* rhombohedral RhRu (space group R3̄m), (112̄0) in-plane biaxial strain of -1.5%: PBE (remark: doubtful) strain energy Es 12.82 meV/atom
* β-tin silicon (space group I4₁/amd), (001) in-plane biaxial strain of -1%: PBEsol (remark: doubtful) strain energy Es 2.698 meV/atom
* ordered W₀.₅Mo₀.₅Te₂, atomically thin sheet, uniaxial strain εxx = +3%, x ∥ shortest lattice vector: PBE (remark: doubtful) strain energy Es 7.345 meV/atom
* monoclinic copper thiophosphate (Cu₃PS₄) (space group Pm), ε_biax = +1.6% in the (001) plane, all other strains zero: PET-OMAD-S (machine-learned potential) strain energy Es 5.507 meV/atom, direction-averaged in-plane stress σip (positive for tension) 3.052 GPa
* monoclinic BiNa₆SbO₈ (space group P2), (100) in-plane biaxial strain of -3%: PBEsol strain energy Es 11.03 meV/atom, direction-averaged in-plane stress σip (positive for tension) -4.627 GPa
* rhombohedral ZrHfAl₄C₅ (space group R3m), (112̄0) in-plane biaxial strain of -2%: SevenNet-l3i5 (machine-learned potential) strain energy Es 11.74 meV/atom, direction-averaged in-plane stress σip (positive for tension) -7.914 GPa
* hexagonal Au₅Ba (space group P6/mmm), uniaxial strain ∥ [11̄00]: +4.5%, transverse dimensions constant: PET-OMAD-S (machine-learned potential) strain energy Es 15.22 meV/atom, uniaxial stress (+ tensile, − compressive) 4.708 GPa
* K2NiF4-type barium orthostannate, (001) in-plane biaxial strain of -3.6%: vdW-DF-C09 strain energy Es 31.63 meV/atom, direction-averaged in-plane stress σip (positive for tension) -9.208 GPa
* WTi3O8 (space group C2/m), -1% biaxial strain in the (001) plane: LDA (remark: doubtful) strain energy Es 1.688 meV/atom, direction-averaged in-plane stress σip (positive for tension) -2.619 GPa
* monoclinic ordered InGa₀.₅Al₀.₅O₃ (space group Cm), uniaxial strain ∥ [100]: +2.4%, transverse dimensions constant: MACE-MPA-0 (machine-learned potential) strain energy Es 3.723 meV/atom, uniaxial stress (+ tensile, − compressive) 3.991 GPa
* wurtzite cadmium sulphide, [0001], [11̄00] shear strain component = +2.25%: Stillinger-Weber (force field) strain energy Es 1.531 meV/atom, shear stress component 0.882 GPa
* cubic Ga₂PdLi (space group Fm3̄m), ε_biax = +2.4% in the (001) plane, all other strains zero: PET-MAD-S 1.6 (machine-learned potential) strain energy Es 8.356 meV/atom, direction-averaged in-plane stress σip (positive for tension) 3.766 GPa
* In6P3As2Sb (space group P3m1), -0.5% biaxial strain in the (0001) plane: GFN1-xTB (tight binding) strain energy Es 0.384 meV/atom, direction-averaged in-plane stress σip (positive for tension) -0.471 GPa
* monoclinic Sn₃HfS₇Se (space group Pm), +2% axial strain in the [100] direction: SevenNet-0+D3(BJ) (machine-learned potential) strain energy Es 2.343 meV/atom, uniaxial stress (+ tensile, − compressive) 1.683 GPa
* zinc-blende indium arsenide, +1% axial strain in the [001] direction: PBE+D3 strain energy Es 0.183 meV/atom, uniaxial stress (+ tensile, − compressive) 0.404 GPa
* Mg3ZnO4 (space group C2/m), +4.5% shear strain between [100] and [010]: PET-OMAD-S+D3(BJ) (machine-learned potential) strain energy Es 5.942 meV/atom, shear stress component 4.599 GPa
* tetragonal Ga₃Cd₂CoHo (space group P4̄m2), (001) in-plane biaxial strain of +1.5%: MACE-MPA-0 (machine-learned potential) strain energy Es 3.040 meV/atom, direction-averaged in-plane stress σip (positive for tension) 1.620 GPa
* orthorhombic Ni₃Fe₂Mn (space group Pmmm), (100) in-plane biaxial strain of -3.6%: PBEsol (remark: doubtful) strain energy Es 39.24 meV/atom
* orthorhombic titanium orthosilicate (TiSiO₄) (space group Cmmm), (001) in-plane biaxial strain of -1.5%: PET-MAD-S 1.6 (machine-learned potential) strain energy Es 5.915 meV/atom, direction-averaged in-plane stress σip (positive for tension) -7.228 GPa
* monoclinic W₃TaSi₈ (space group C2/m), +3% axial strain in the [100] direction: PET-MAD-S 1.6 (machine-learned potential) strain energy Es 15.09 meV/atom, uniaxial stress (+ tensile, − compressive) 11.89 GPa
* trigonal AlGa₂As₂Sb (space group P3m1), +1.5% axial strain in the [112̄0] direction: LDA strain energy Es 1.575 meV/atom, uniaxial stress (+ tensile, − compressive) 1.444 GPa
* willemite-II silicon nitride, [001], [110] shear strain component = +3.38%: non-SCC DFTB (tight binding) strain energy Es 6.331 meV/atom, shear stress component 6.314 GPa
* rhombohedral Zn₇S₄Se₃ (space group R3m), ε_biax = +2.4% in the (0001) plane, all other strains zero: MACE-MPA-0 (machine-learned potential) strain energy Es 11.11 meV/atom, direction-averaged in-plane stress σip (positive for tension) 3.221 GPa
* CsSrBr3 (space group Pnma), -2.25% uniaxial strain along [010]: PBEsol strain energy Es 1.735 meV/atom, uniaxial stress (+ tensile, − compressive) -0.579 GPa